First-principles data

Task: estimate the HSE06-D3(BJ)//r²SCAN+rVV10 with a ωB97M-V cluster correction result for the etch step (*O)SiF3 + ClF3(g) → *OClF2 + SiF4(g) (ClF3 breaking the last Si-O back bond; once the site has reacted with 1 HF) on amorphous SiO2 with a surface F coverage of 4.1 nm⁻² (Si center with bond distances of 1.56, 1.57 and 1.57 Å to F and 1.61 Å to O before reaction, 1.61 Å bond cleaved, 1.45 nm² simulation cell) (remark: not checked against measurements; one patch of a glass that a learned potential made; one site of one small amorphous model; other bonds change too; the surface is metastable, as it has a lower form).
Answer: energy of the separated products relative to the separated reactants 0.11 eV and adsorbed product complex energy with respect to the isolated reactants -0.26 eV

Task: estimate the r²SCAN ΔSCF on r²SCAN+rVV10 geometries result for a surface Zn atom (bonded to 3 O, and to O of the adsorbate; 1.3 Å below the adsorbate-free surface's top heavy atom) beside reacted acetic acid (split into C2H3O2 (on Zn) and H (on O)) on hydroxylated (0001) surface of wurtzite ZnO with 5.6 bridging OH groups per nm² (areal coverage of 0.92 per square nanometer) (remark: the slab has an unscreened polarization field; the slab's own field lowers the top's lines by roughly 0.2 eV against the substrate's; other products may be lower).
Answer: EB(Zn 2p3/2) − EB(substrate Zn 2p3/2) 0.12 eV and initial-state component of the Zn 2p3/2 binding energy shift with respect to the substrate line -0.03 eV

Task: estimate the r²SCAN+rVV10 result for tetragonal (P42/nmc) Hf0.5Zr0.5O2 co-doped with 3.12 at.% Sc and 3.12 at.% P (cation basis) (zero external stress, random alloy modelled by one Hf15Zr15ScPO64 SQS).
Answer: density 8.051 g/cm³ and effective phonon frequency of the polar modes 198 cm⁻¹

Task: estimate the ωB97M-V//ωB97X-D3(BJ) result for the gas-phase dissociative ionization e⁻ + SiFClBrI → SiFBrI + Cl⁺ + 2 e⁻ (remark: not checked against measurements).
Answer: thermochemical threshold at 0 K 17.66 eV